Calculated properties

gaseous SnF2(OH)2, name: difluorodihydroxotin by ωB97M-V//ωB97X-D3(BJ) (remark: not checked against measurements) => vertical ionization potential 12.74 eV, adiabatic ionization potential 11.63 eV, vertical electron affinity 0.67 eV, adiabatic electron affinity (EA_a) 1.75 eV, vertical detachment energy (VDE) of the anion 3.48 eV
second transition state in the aqueous cleavage of the Si-C bond of Si(OH)3-CH2SiH3 (a cluster model of SiC or SiCO) by HF, 3 further explicit waters, etchant at 1 mol/L, dissociative path; at this point: Si-C breaks and H transfer by ωB97M-V/SMD//B3LYP-D4 => Si-C Wiberg bond order (bond to the leaving group) 0.05, partial charge on the central Si from IAO population analysis 1.95 e, IAO atomic charge on the departing C atom -0.90 e
monoclinic HfO₂ (P2₁/c), molybdenum at an interstitial site, charge +1, spin 1/2, about C1 symmetry, nucleus: Mo with 6 O at 2.10 to 2.23 Å and 3 Hf at 2.58 to 2.70 Å, part of the defect and with the most spin by DD-PBE0 on HSE06 geometries (remark: transition-metal guests' couplings missed their lab check; the orbital term is left out, and may be large) => isotropic ⁹⁵Mo hyperfine coupling a -31.1 MHz, axial ⁹⁵Mo hyperfine coupling b (A∥ = a + 2b) -20.1 MHz
ZnS (P6₃mc), extrinsic stacking fault on (0001), repeated every 53 Å by r²SCAN (remark: not checked against measurements) => calculated bandgap of the fault-free crystal 2.784 eV
TiOsGe (Ima2), r2SCAN structure, axes c < a < b by r2SCAN + Boltzmann transport with a constant mean free path (remark: not checked against measurements) => orbital contribution to the transverse MR ratio (3-axis avg., B·λ = 100 T·nm) 1.8 %, orbital contribution to the transverse MR ratio (3-axis avg., B·λ = 1000 T·nm) 56 %, longitudinal Lorentz-force magnetoresistance Δρ/ρ0 (three-axis mean, B × mean free path = 100 T nm) 0.50 %, longitudinal Lorentz-force magnetoresistance Δρ/ρ0 (three-axis mean, B × mean free path = 1000 T nm) 10 %
(2×2)-O/Ru(0001) (0.25 ML, hcp hollow), C atom (in C2H5; bonded to 3 H and C) of reacted GaEt3 (split into C4H10Ga (on Ru) and C2H5 (on Ru)), coverage 0.99 per nm² by RPBE ΔSCF on r2SCAN+rVV10 geometries (remark: its lab check passed, but had no case like this; other products may be lower) => C 1s binding energy (referenced to the Fermi level, calibrated to one measured line) 283.80 eV
Cl-covered Ge(110), reaction GeH4(g) + Cl* → H* + GeH3Cl(g) (exchange with a surface group; the two bonds swap partners) at a surface Ge atom, 1.36 nm² cell by ωB97M-V//r2SCAN+rVV10 with a CCSD(T) cluster correction (remark: not checked against measurements; includes the strain of a crowded layer) => activation energy from the adsorbed state 2.13 eV, TS energy vs. separated reactants 1.91 eV, Ea,rev (from adsorbed products) 1.22 eV
second transition state in the aqueous cleavage of the Si-O bond of Si(OH)2F-OSiH3 (a cluster model of SiO2) by NH2OH (by its O), 3 further explicit waters, etchant at 1 mol/L, associative path; at this point: H transfer by B3LYP-D4/C-PCM => Si(central)–O(leaving) bond length 1.821 angstrom, modulus of the imaginary frequency ωi 527 1/cm
bulk ZrF4 (C2/c), etch reaction ZrF4(s) + HNMe2(g) → ZrF3(NMe2)(g) + HF(g) by ωB97M-V//r2SCAN+rVV10 (remark: only r2SCAN+rVV10 has a lab check's verdict) => total reaction energy per atom removed 3.77 eV
low quartz (SiO₂), fluorine at an interstitial site, charge 0, spin 1/2, about C1 symmetry, nucleus: Si with 4 O at 1.60 to 1.68 Å, 1.68 Å from the atom with the most spin by DD-PBE0 on HSE06 geometries (remark: the isotropic part lacks core polarization) => isotropic HFCC of ²⁹Si 33.2 MHz, axial component b of the ²⁹Si hyperfine tensor (A∥ = a + 2b) -0.52 MHz
rhombohedral Sb₂Te₃, copper at an interstitial site by HSE06 + a hydrogenic model with r2SCAN's band mass (remark: an unsure finite-size correction; a lower state may be missing; spin-orbit coupling matters here, and is left out; less sure for a partly filled d or f shell; this method missed its lab check) => (+/0) CTL above the VBM 0.43 eV, donor ionization energy (+/0) 0.00 eV
gaseous RuOF3⁺, triplet, cation of: trifluorooxoruthenium by ωB97X-D3(BJ) => zero-point energy 0.279 eV, lowest harmonic vibrational frequency 130 1/cm, highest vibrational frequency in the harmonic approximation 1116 1/cm
CuAl2 (I4/mcm), Mo migration by the vacancy mechanism, on Al's site, paired with a vacancy of Al by optB86b-vdW on r2SCAN geometries (remark: not checked against measurements) => vacancy–solute binding energy, positive for attraction 0.42 eV
Yb(C₅H₅)₃ in solid form, molecular crystal, space group P212121, 4 formula units per primitive cell by r2SCAN-D4//rev-vdW-DF2 (remark: the same calculation in rev-vdW-DF2 missed its lab check on differences between like compounds) => static-lattice sublimation energy 108.1 kJ mol⁻¹, molar sublimation enthalpy Δ_subH_m(298 K) 102.4 kJ mol⁻¹, D4 dispersion contribution to the static sublimation energy 62.6 kJ mol⁻¹
reaction Mo(N(CH3)2)3(NH2)* → Mo(N(CH3)2)2(NH2)* + N(CH3)2* on Mo/N-terminated β-Mo2N(001) by optB88-vdW//rev-vdW-DF2 (remark: the same calculation in rev-vdW-DF2 missed its lab check; the barrier may be too low, as DFT didn't follow the whole path) => forward activation barrier from the adsorbed reactant 0.68 eV
bare W(110), C atom (in C10H10Hf; bonded to H, 2 C and Hf; one of 7 alike) of reacted HfCp2Me2 (split into C10H10Hf (on W) and 2 × CH3 (on W)), coverage 0.88 per nm² by r2SCAN on r2SCAN+rVV10 geometries (remark: other products may be lower) => net Bader charge of the carbon atom in the ground state -0.21 e, Bader charge on C in the core-hole state, including the charge of the hole -1.30 e, increase in the adsorbate's Bader electron population with the core hole (an overestimate of the charge transfer) 0.85, CLS_max − CLS_min for C 1s over like atoms (initial state) 0.47 eV